DFT results

rev-vdW-DF2 predicts that the band of the torsion of OH bonded to Si (mixed with the symmetric N-C stretch of CH3 bonded to N; the 2nd highest in wavenumber of 3 such; one mode per cell) at the reacting site after the step O-H* + SiMe2(NMe2)2 → O-SiMe(NMe2)2* + CH4 on α-cristobalite SiO2(101) with 4.9 single silanols per nm² (1.6 nm² cell) (remark: not checked against measurements; the product may have lower forms) has an infrared intensity (per cell, field normal to the surface) of 40 km/mol. PBEsol predicts that the band of the Si-H stretch of SiH bonded to three Si (one mode per cell) at the reacting site after the step SiH3Cl(g) → SiH2Cl* + H* (at the two atoms of one dimer (bare Si and bare Si)) on clean (2 × 1) Si(001) surface (computational cell 2.4 nm² in area) (remark: not checked against measurements; the product may have lower forms) has an infrared intensity (per cell, field normal to the surface) of 7.3 km/mol.